DFT results

compound & space group & system & theory & remark & result & lab value \\
\hline
rhombohedral ordered Ge0.7Si0.3 & R3m, rhombohedral & neutral Ge antisite on the Si site (site 3 of 3), 40-atom cell & HSE06 & - & calculated widest band gap in the vicinity of the Fermi level 0.967 eV; calculated energy separation between the highest filled and lowest empty states 0.967 eV & - \\
tetragonal InGa2Sb3 & I-4m2, tetragonal & neutral vacant Sb site (next to 4 Ga), 30-atom cell, from the pure elements & PBEsol & - & defect formation energy 2.99 eV & - \\
In2Ga3AlAs5P & P1 & - & PBE+D3 & - & directionally averaged hole effective mass (harmonic mean) 0.072 mₑ & - \\
cubic SrScIr4 & F-43m, cubic & neutral vacant Sr site, 24-atom cell, from the pure elements & PBE & doubtful: it includes the strain energy of another functional's geometry & defect formation energy 1.45 eV & - \\
B19′ NiTi (010) surface & - & 9.9 Å film & PBEsol & - & nearest-neighbor distance averaged over all atoms 2.444 angstrom; z_max − z_min of the slab's atomic positions 7.810 angstrom; minimum distance between any two atoms 2.427 angstrom & - \\
cubic ordered Al0.75In0.25Sb & P-43m, cubic & - & B3LYP & - & calculated band-gap energy 2.11 eV & - \\
hexagonal Y2Sc2Si3 & P-6m2, hexagonal & neutral vacant Y site (3-fold site), 28-atom cell & PBEsol & - & mean radial shift ⟨Δr⟩ of the defect's first neighbours (negative if inward) -0.299 angstrom; largest displacement magnitude among host-lattice atoms 0.299 angstrom & - \\
cubic ordered Al0.75Ga0.25As & P-43m, cubic & - & PBEsol & - & calculated band-gap energy 0.95 eV & Al0.75Ga0.25As (alloy, F-43m): band gap 2.0 eV (300 K, indirect, Schottky barrier photoresponse) \\
monoclinic HfZr4Ti2N7 & Cm, monoclinic & - & r2SCAN & - & E_f -1.95 eV per atom & - \\
orthorhombic ordered SnS1.5Se0.5 & Imm2, orthorhombic & substitutional N impurity at the S site (site 3 of 3), 1 in 12 & MACE-MPA-0 (machine-learned potential) & - & ΔE_sub 2.49 eV & - \\
rhombohedral InCu3O2 (0001) surface & R-3m, rhombohedral & 9.7 Å film & PBEsol & - & nearest-neighbor distance averaged over all atoms 1.926 angstrom; z_max − z_min of the slab's atomic positions 8.060 angstrom; minimum distance between any two atoms 1.829 angstrom & - \\
orthorhombic Mn3Co3Sn2 & Amm2, orthorhombic & substitutional Ti impurity at the Mn site (site 1 of 2), 8.33% Ti & PBE & - & D(E) averaged from about 0.4 eV below to about 0.4 eV above E_F 1.077 states/eV per atom; spin polarization near the Fermi level -33.12 %; net magnetic moment of the simulation cell (spin only) 43.65 Bohr magnetons; max. atomic spin moment m_s 2.567 Bohr magnetons & - \\
MgCdTe2 & R3m & (11-20) surface, 9.3 Å film & PBEsol & - & electron affinity 3.60 eV & - \\
gamma′-TiCo3 (111) surface & - & 6.1 Å film & PBE & - & D(E) averaged from about 0.2 eV below to about 0.2 eV above E_F 1.116 states/eV per atom; spin polarization near the Fermi level -53.36 %; max. atomic spin moment m_s 1.232 Bohr magnetons & - \\
Zr3CN2 & P-3m1 & - & SevenNet-0 (machine-learned potential) & - & C44 125.6 GPa & - \\
fcc titanium (001) surface & - & 12.3 Å film & PBE & - & surface energy σ 1.62 J m-2 & Ti (phase not stated): mean surface energy 1.7 J/m² (high temperature, printed temperature unit doubtful) \\
monoclinic SnSi5 & P21/m, monoclinic & - & PET-MAD-S 1.6 (machine-learned potential) & - & shear modulus (VRH average) 46.20 GPa; E_VRH 115.5 GPa; max. Γ phonon freq. (computed cell) 496.9 cm-1; Poisson's ratio ν_H in the Hill approximation 0.250; theoretical Vickers hardness (H_v, empirical model) 6.977 GPa; polycrystalline P-wave velocity 6.569 km s⁻¹ & - \\
RuAl2 & I4/mmm & (100) surface, 15.6 Å film & r2SCAN & - & surface energy σ 2.72 J m-2 & - \\
trigonal YGa2N3 & P3m1, trigonal & substitutional Mn impurity at the Ga site (site 2 of 2), 1 in 8 & r2SCAN & - & a-axis lattice constant 3.357 angstrom; c-axis lattice parameter 8.336 angstrom; average nearest-neighbor distance at the 4-coordinate dopant site 2.019 angstrom; volume change per atom 0.290 % & - \\
tetragonal Li2Sn5 (100) surface & P4/mbm, tetragonal & 10.2 Å film & RPBE+D3 & doubtful: it includes the strain energy of another functional's geometry & surface energy σ 0.60 J m-2 & - \\
monoclinic Ta3GeSi5 & C2, monoclinic & neutral vacant Ta site (10-fold site), 27-atom cell, from the pure elements & PBE & - & defect formation energy 3.00 eV & - \\
Al2InGa3Sb6 & P31m & - & PBEsol & - & enthalpy of mixing ΔH_mix from the P3m1 end members InGaSb2 and AlGaSb2 -2.675 meV/atom & - \\
orthorhombic Mg2ZnO3 (001) surface & Immm, orthorhombic & 18.1 Å film & SCAN & - & electron affinity 2.68 eV & - \\
K2As2SnS6 & P-3 & Si substituting for As, 1 in 6 & PW91 & doubtful: it includes the strain energy of another functional's geometry & ΔE_sub 0.11 eV & - \\